Simulation summary

Q: What does HSE06 ΔSCF on r2SCAN geometries give for a Ga atom (neighbours O at 1.84, 1.88 and 1.88 Å; H at 1.58 Å; nearest metal Zn at 2.91 Å; 1.58 Å from the defect) at an O vacancy holding two H (charge 0; as two H on metals; the missing O was bonded to 1 In and 2 Ga; nearest metals Ga at 1.6 Å, In at 2.2 Å, Ga at 2.5 Å, Zn at 2.9 Å and Ga at 3.6 Å) in low-density amorphous InGaZnO₄ (5.53 g/cm³) (remark: not checked against measurements; a learned potential made the glass)?
A: The core-level Ga 2p binding-energy shift (relative to its element's mean in the defect-free film) is -0.04 eV.